Computed values

Crystal  Symmetry  Case  Functional  Reflectance at 589 nm [%]  Refractive index at 589 nm  Extinction coefficient at 589 nm  Refractive index at 193 nm  Extinction coefficient at 193 nm
VMo3  Fm-3m  at 5 GPa  GGA-PBEsol  57.48  3.614  3.565  0.795  2.902
Pt₂Si₃  P6₃/mmc, #194  +0.5% uniaxial strain along [11-20]  GGA-PBEsol  48.54  2.978  2.706  2.110  2.054